DFT results

| Compound | Space group | System | Functional | Remark | Calculated band gap [eV] |
|---|---|---|---|---|---|
| (10-10) ordered W₀.₆₂₅Mo₀.₃₇₅ surface | R32 | 10.2 Å thick film | HSE06 | - | 0.00 |
| Co2WSi2 | I4/mmm | (100) surface, 5.3 Å film | HSE12s | - | 0.00 |
| Sc₂Te₃ (scandium(III) telluride) | C2/m | - | r2SCAN | - | 0.31 |
| ordered In₀.₅Ga₀.₅S₀.₅Te₀.₅ | P-3m1 | atomically thin sheet, 2 monolayers | LDA | doubtful: the gap is so narrow that the bands may be crossed or inverted | 0.02 |
| ZrGeO4 | I41/amd | (110) surface, 9.5 Å film | HSE06 | - | 5.45 |
| (10-10) Mg₅Zn surface | R32 | 9.2 Å thick film | HSE06 | - | 0.00 |
| Sr2Pb2SiGe | Pmn21 | - | r2SCAN | - | 0.00 |
| NbNi8 | I4/mmm | (100) surface, 15.0 Å film | BEEF-vdW | - | 0.00 |
| (0 0 1) BaMgAg surface | Pnma | 9.0 Å thick film | HSE06 | - | 0.00 |
| ordered FrNa₀.₅Li₀.₅Te | P-4m2 | - | r²SCANh | - | 2.78 |
| PdFeTe₂ | P-3m1 | - | HSE03 | - | 0.00 |
| Mg6In2Ga | P-62m | (10-10) surface, 20.8 Å film | r²SCAN+SOC | - | 0.00 |